We ran HSE06 on O vacancy decorated with 2 H atoms near the amorphous Al2O3/amorphous InGaZnO4 interface (6.6 Å into the amorphous InGaZnO4 from interface 2) (remark: one site in one model; a lower structure may be missing; includes a wider rearrangement of the stack; not checked against measurements) and found that its total energy gain from adding 2 free H atoms, charge state +2 throughout is 5.61 eV. When an O vacancy with added 2 H near the interface of amorphous SiO2 on amorphous InGaZnO4 (2.2 Å into the amorphous InGaZnO4 from interface 1) is calculated with HISS (remark: one site in one model; a lower structure may be missing; the passivant doesn't stay bonded at the defect; not checked against measurements), the total energy gain from adding 2 free H atoms, charge state +2 throughout is 5.25 eV. We ran HSE06 on an O vacancy with added 2 H near the interface of amorphous HfO2 on amorphous InGaZn4O7 (2.7 Å into the amorphous InGaZn4O7 from interface 1) (remark: one site in one model; includes a wider rearrangement of the stack; a lower structure may be missing; the passivant doesn't stay bonded at the defect; not checked against measurements) and found that its −ΔE for the capture of 2 free H atoms, EF at the VBM of a-InGaZn4O7 is 10.67 eV, its energy required to remove 2 H as free atoms, with EF at the mid-gap of amorphous InGaZn4O7 is 8.20 eV and its −ΔE for the capture of 2 free H atoms, EF at the CBM of a-InGaZn4O7 is 5.73 eV. When O vacancy decorated with 2 H atoms near the amorphous Al2O3/amorphous In3GaZn2O8 interface (0.4 Å into the amorphous In3GaZn2O8 from interface 1) is calculated with r2SCAN (remark: one site in one model; not checked against measurements), the total energy gain from adding 2 free H atoms, charge state 0 throughout is 5.36 eV. We ran HISS on an O vacancy with added 2 H near the interface of amorphous Al2O3 on amorphous InGa3Zn2O8 (0.8 Å into the amorphous InGa3Zn2O8 from interface 2) (remark: one site in one model; a lower structure may be missing; an unsure charge correction; not checked against measurements) and found that its total energy gain from adding 2 free H atoms, charge state +2 throughout is 4.94 eV and its −ΔE for the capture of 2 free H atoms, EF at the CBM of a-InGa3Zn2O8 is 4.94 eV. We ran HISS on O vacancy decorated with 2 H atoms near the amorphous HfO2/amorphous InGa3Zn2O8 interface (1.0 Å into the amorphous HfO2 from interface 1) (remark: one site in one model; not checked against measurements) and found that its total energy gain from adding 2 free H atoms, charge state 0 throughout is 6.48 eV. We ran HISS on O vacancy decorated with 2 H atoms near the amorphous Al2O3/amorphous InGaZn4O7 interface (1.0 Å into the amorphous InGaZn4O7 from interface 1) (remark: one site in one model; a lower structure may be missing; the passivant doesn't stay bonded at the defect; not checked against measurements) and found that its −ΔE for the capture of 2 free H atoms, EF at the VBM of a-InGaZn4O7 is 10.90 eV and its energy required to remove 2 H as free atoms, with EF at the mid-gap of amorphous InGaZn4O7 is 7.50 eV. When an O vacancy with added 2 H near the interface of amorphous HfO2 on amorphous InGaZnO4 (0.0 Å into the amorphous HfO2 from interface 1) is calculated with HISS (remark: one site in one model; includes a wider rearrangement of the stack; a lower structure may be missing; the passivant doesn't stay bonded at the defect; not checked against measurements), the total energy gain from adding 2 free H atoms, charge state +2 throughout is 4.31 eV. When O vacancy decorated with 2 H atoms near the amorphous HfO2/amorphous In2O3 interface (0.6 Å into the amorphous In2O3 from interface 1) is calculated with r2SCAN (remark: one site in one model; a lower structure may be missing; the passivant doesn't stay bonded at the defect; not checked against measurements), the total energy gain from adding 2 free H atoms, charge state +2 throughout is 6.37 eV.